InNa₃Se₂ (space group No. 47) | r²SCAN | formation energy: -0.74 eV/atom
Al3NP2 (space group C222) | PBE+D3 (remark: doubtful: it includes the strain energy of another functional's geometry) | formation energy: -0.76 eV/atom
TcO2 (space group I41/amd) | GGA-PBE | formation energy: -1.16 eV/atom [measured: TcO2 (P21/c): formation enthalpy = -103.4 kcal/mol (298 K)]
Pt₃Se₄Te₂ (space group No. 164), ordered, space group P-3m1, 33% unlike pairs | SevenNet-0 (machine-learned potential) (remark: doubtful: it includes the strain energy of another functional's geometry) | formation energy: -0.36 eV/atom
BaSrHf2O6 (space group Amm2) | MACE-MPA-0 (machine-learned potential) | formation energy: -3.38 eV/atom
Sr₂HfTiO₆ (space group No. 25) | GGA-PBEsol | formation energy: -3.36 eV/atom
Ti5MnSn3 (space group P63/mcm) | GGA-PBE | formation energy: -0.33 eV/atom
AlB₂N₃ (space group No. 12) | SCAN (remark: doubtful: it includes the strain energy of another functional's geometry) | formation energy: -1.06 eV/atom
Cs₂Pb₂Cl₅Br (space group No. 65) | PET-OMAD-S (machine-learned potential) | formation energy: -1.52 eV/atom
Cd₃Sn₅O₈ (space group No. 99) | r²SCAN+D3(BJ) | formation energy: -1.11 eV/atom
WTi₂Se₆ (space group No. 12) | PET-OMAD-S (machine-learned potential) (remark: doubtful: it includes the strain energy of another functional's geometry) | formation energy: -0.87 eV/atom
Pb2HfRuO6 (space group I4/m) | revTPSS (remark: doubtful: it includes the strain energy of another functional's geometry) | formation energy: -1.80 eV/atom